Calculated properties

- AlB₂N₃ (space group Cm), pressure: 2.5 GPa: RS-DDH calculated band-gap energy 4.37 eV
- PtNa₂Se₂ (space group Cmc2₁), ε_[010] = +1.2%, uniaxial: AK13 calculated band-gap energy 1.71 eV
- ordered PtI₀.₅Br₁.₅ (space group P1): HSE calculated band-gap energy 2.33 eV
- ZrMgTeO₆ (space group P312): GGA-PBEsol calculated band-gap energy 2.31 eV
- GeC (space group R-3m), -1.5% biaxial strain in the (0001) plane, other dimensions held: HSE calculated band-gap energy 1.03 eV
- MgRb₂CsBr₅ (space group Immm): PBEsol+D3(BJ) calculated band-gap energy 3.72 eV
- Ga₂Al₄P₃Bi₃ (space group P4̄m2), constrained to the Ga₂Al₄P₃Sb₃ lattice: HSE calculated band-gap energy 0.56 eV
- AlGa₂As₃ (space group P31m): GGA-PBEsol calculated band-gap energy 0.65 eV
- MgSO4 (space group Pmn21): DD-r2SCANH calculated band-gap energy 10.39 eV
- rock-salt TaC (space group Fm-3m), -1.5% biaxial strain in the (110) plane, other dimensions held: HSE calculated band-gap energy 0.00 eV
- Ni₃RhLu₂ (space group R3̄m): r2SCAN+rVV10 calculated band-gap energy 0.00 eV
- SnHf₂S₂Se₄ (space group P3m1), ε_[112̄0] = -1%, uniaxial: HSE06+D3(BJ) calculated band-gap energy 0.83 eV
- ZnBeLi₂Sb₂ (space group P4̄m2): HSE calculated band-gap energy 1.33 eV
- PbSnSe2 (space group P4/mmm), -1.6% biaxial strain in the (001) plane: sX-LDA calculated band-gap energy 0.00 eV
- CaRbCsCl₄ (space group I4mm), -1.2% (001) biaxial strain: r²SCAN calculated band-gap energy 5.73 eV
- TiGe (space group Cmcm): r2SCAN+SOC calculated band-gap energy 0.00 eV
- ordered Ba₀.₅Sr₁.₅MgAs₂ (space group Cm), constrained to the BaSr₃Mg₂P₄ lattice: sX-LDA calculated band-gap energy 1.36 eV
- NiCuZnAl (space group P4mm), on the lattice of PdCuZnAl: r²SCAN calculated band-gap energy 0.00 eV
- Hf3Sb (space group Pm-3n), on the lattice of Ti3Sb: r2SCAN+D3(BJ) calculated band-gap energy 0.00 eV
- Zn₆AuCa₂ (space group P3̄m1): HSE calculated band-gap energy 0.00 eV
- Cd₃La₂Ca (space group P4/mmm): BEEF-vdW calculated band-gap energy 0.00 eV
- Cs3KH4O4 (space group P1): HSE calculated band-gap energy 5.44 eV
- Ga3AlPN3 (space group Pm): HSE calculated band-gap energy 0.50 eV
- PbLiN (space group P6₃mc): HSE calculated band-gap energy 1.70 eV